Simulation summary

| Compound | System | Method | Remark | a_iso(⁹¹Zr) [MHz] |
|---|---|---|---|---|
| m-zirconia | Sc(Zr)-Al(Zr) complex, charge -1, spin 1/2, about C1 symmetry, nucleus: Zr with 7 O at 2.05 to 2.30 Å, 4.76 Å from the atom with the most spin | PBEsol on HSE06 geometries | this charge is never the stable one; the isotropic part is numerically unsure by about 3 MHz; the isotropic part lacks core polarization | 0.94 |